Q: What does r²SCAN-L give for Au₂CuIn (Fm3̄m)?
A: The density of states within about 0.2 eV of the Fermi level is 0.263 states/eV per atom and the mean Fermi velocity is 13.40 10⁵ m/s.

Q: What does PBEsol give for CrPt₅ (Cmmm)?
A: The density of states within about 0.2 eV of the Fermi level is 1.340 states/eV per atom, the spin polarisation near the Fermi level is 39.98 % and the largest spin moment on one atom is 2.435 μB.

Task: estimate the mBEEF result for Ru₅RhPt₂ (P3m1) (uniaxial [112̄0] strain of +2.25%, laterally clamped).
Answer: density of states within about 0.2 eV of the Fermi level 1.024 states/eV per atom

Task: estimate the PBEsol result for Ce2Ru2Al2C (C2/m) (-1.5% uniaxial strain along [100], other dimensions held).
Answer: density of states within about 0.2 eV of the Fermi level 1.723 states/eV per atom, spin polarisation near the Fermi level 42.96 %, largest spin moment on one atom 0.341 μB, energy relative to the unstrained cell 1.377 meV/atom and uniaxial stress, positive in tension -1.834 GPa

Task: estimate the HSE06 result for Ir₂Pt (P3̄m1).
Answer: density of states within about 0.2 eV of the Fermi level 0.801 states/eV per atom and mean Fermi velocity 6.655 10⁵ m/s

Task: estimate the r²SCAN+D3(BJ) result for ordered InSbS₁.₅Te₁.₅ (P2/m) (remark: doubtful).
Answer: density of states within about 0.2 eV of the Fermi level 0.236 states/eV per atom

Q: What does r²SCAN give for SnTi3C2Se2 (P3m1) (at 4 GPa)?
A: The density of states within about 0.2 eV of the Fermi level is 0.373 states/eV per atom.

Task: estimate the LDA result for ZrTaSe2Te2 (P-3m1) (at 2 GPa).
Answer: density of states within about 0.2 eV of the Fermi level 0.488 states/eV per atom

Task: estimate the LAK result for WMoRuCu (Pmm2).
Answer: density of states within about 0.2 eV of the Fermi level 0.687 states/eV per atom and mean Fermi velocity 4.251 10⁵ m/s

Task: estimate the r²SCAN-L result for CdScAu (P6̄2m).
Answer: density of states within about 0.2 eV of the Fermi level 0.755 states/eV per atom

Q: What does r²SCAN give for MgAu5Ag2 (I4/mmm) (+0.75% biaxial strain in the (100) plane)?
A: The density of states within about 0.2 eV of the Fermi level is 0.272 states/eV per atom, the energy relative to the unstrained cell is 0.431 meV/atom and the mean in-plane stress, positive in tension is 0.711 GPa.

Q: What does r²SCAN give for TiWMn (I4mm) (biaxially strained by +2% in the (110) plane)?
A: The density of states within about 0.2 eV of the Fermi level is 0.394 states/eV per atom, the mean Fermi velocity is 5.315 10⁵ m/s, the energy relative to the unstrained cell is 12.39 meV/atom and the mean in-plane stress, positive in tension is 6.959 GPa.

Q: What does WC give for Co₂PtNi₃ (P3m1) (-3.6% biaxial strain parallel to (0001), zero out-of-plane strain)?
A: The density of states within about 0.2 eV of the Fermi level is 1.116 states/eV per atom, the spin polarisation near the Fermi level is -68.53 %, the largest spin moment on one atom is 1.717 μB, the energy relative to the unstrained cell is 61.98 meV/atom and the mean in-plane stress, positive in tension is -26.18 GPa.

Task: estimate the r²SCAN result for CeCu₂Si₂ (I4/mmm) (under an applied pressure of 4 GPa).
Answer: density of states within about 0.2 eV of the Fermi level 0.913 states/eV per atom

Q: What does rVV10 give for SnSi7C2 (Cm)?
A: The density of states within about 0.2 eV of the Fermi level is 0.037 states/eV per atom.

Q: What does LDA give for Rb (I4/mmm)?
A: The density of states within about 0.2 eV of the Fermi level is 0.889 states/eV per atom, the mean Fermi velocity is 7.063 10⁵ m/s and the energy relative to the bcc structure is -0.61 meV/atom.

Q: What does LDA give for Ca₅Mg₄Al (P4/mmm)?
A: The density of states within about 0.2 eV of the Fermi level is 0.774 states/eV per atom.

Q: What does BEEF-vdW give for 1T-TaSe₂?
A: The density of states within about 0.2 eV of the Fermi level is 0.563 states/eV per atom, the mean Fermi velocity is 4.741 10⁵ m/s, the shear modulus (Hill average) is 16.74 GPa, the Young's modulus (Hill average) is 39.17 GPa, the elastic constant C11 is 116.1 GPa and the elastic constant C12 is 18.31 GPa.

Q: What does PBEsol+SOC give for Cu4Sn (R-3m)?
A: The density of states within about 0.2 eV of the Fermi level is 0.293 states/eV per atom.

Task: estimate the HSE06 result for Rh5TlAl4 (P4/mmm).
Answer: density of states within about 0.2 eV of the Fermi level 0.216 states/eV per atom

Q: What does OFR2 give for RuPdNi2B2 (Fmm2) (-2.4% biaxial strain in the (010) plane, other dimensions held) (remark: doubtful: the average over energy may be far from the value at the Fermi level itself, and can even change the other way)?
A: The density of states within about 0.2 eV of the Fermi level is 0.442 states/eV per atom.

Q: What does r²SCAN give for TiMoCo (P3m1)?
A: The density of states within about 0.2 eV of the Fermi level is 1.181 states/eV per atom, the mean Fermi velocity is 2.474 10⁵ m/s, the spin polarisation near the Fermi level is 1.27 % and the largest spin moment on one atom is 1.532 μB.

Q: What does PBEsol give for WTi5Al2 (P-4m2)?
A: The density of states within about 0.2 eV of the Fermi level is 1.516 states/eV per atom and the largest spin moment on one atom is 0.000 μB.

Q: What does PBEsol give for SrRh₂Se₆ (P3̄1m)?
A: The density of states within about 0.2 eV of the Fermi level is 0.397 states/eV per atom, the shear modulus (Hill average) is 23.28 GPa, the Young's modulus (Hill average) is 63.43 GPa, the elastic constant C11 is 118.8 GPa, the elastic constant C12 is 74.12 GPa and the elastic constant C13 is 52.76 GPa.